First-principles data

| Crystal | Space group | System | Functional | Remark | IP [eV] | experiment |
|---|---|---|---|---|---|---|
| Sr2SiO3Cl2 | I4/m | (110) surface, ending in half a plane of Cl over 2 O, from the bulk band edges | r2SCAN | - | 7.62 | - |
| Bi2(SO4)(TeO3)2 | #15 | (100) face, outermost layer O, subsurface O and Bi, from the bulk band edges | r2SCAN | - | 7.14 | - |
| NiSO4 | #63 | (112) face, outermost layer O, subsurface O and O, from the bulk band edges | HSE06 | - | 9.12 | - |
| SnPO3F | #14 | (010) face, outermost layer OF, subsurface Sn, from the bulk band edges | HSE06 | - | 6.87 | - |
| PbS | #62 | (100) face, outermost layer S, subsurface Pb, from the bulk band edges | r2SCAN+rVV10 | - | 5.10 | PbS (Fm-3m): ionisation energy 5 eV (photoemission threshold) |
| La4Ti3O12 | R-3 | (0001) surface, ending in La over 3 O, from the bulk band edges | HSE06 | - | 6.18 | - |
| Ca4ZrN4 | P-1 | (01-1) surface, ending in Ca over N and Ca, from the bulk band edges | r2SCAN | - | 2.52 | - |
| cubic CsGeBr3 | Pm-3m | (310) surface, ending in half a plane of Br over CsGeBr, from the bulk band edges | HSE06 | - | 4.44 | - |
| PrSc3(BO3)4 | C2/c | (11-1) surface, ending in O over 2 O, from the bulk band edges | HSE06 | 4f levels left out | 7.83 | - |
| ordered CdTe0.5S0.5 | #122 | (110) face, outermost layer Cd, subsurface TeS, from the bulk band edges | HSE06 | - | 6.03 | - |
| ordered CuGa0.5Al0.5Te2 | #121 | (001) face, outermost layer a half layer of Cu, subsurface 2 Te, from the bulk band edges | HSE06 | - | 4.87 | - |
| cotunnite-type SrH2 | #62 | (100) face, outermost layer H, subsurface H and Sr, from the bulk band edges | HSE06 | - | 5.82 | - |